Simulation summary

gas-phase reaction [LiI]2 → 2 LiI / a collision-limit estimate on PBE0-D3(BJ) (remark: not checked against measurements) / upper bound on log10(k∞/s⁻¹) at 200 °C -4.9 / upper bound on log10(k∞/s⁻¹) at 300 °C -1.2 / upper bound on log10(k∞/s⁻¹) at 400 °C 1.3
O-precovered Ru(0001) (0.25 ML, hcp sites, 2×2), C atom (bonded to 3 H and N; C-N 1.46 Å; one of 4 alike) of intact adsorbed ZrCp(NMe2)3, at a coverage of 0.99/nm² / r2SCAN ΔSCF on r2SCAN+rVV10 geometries (remark: its lab check passed, but had no case like this) / EB(C 1s) (EF = 0, calibrated to one experimental line) 285.25 eV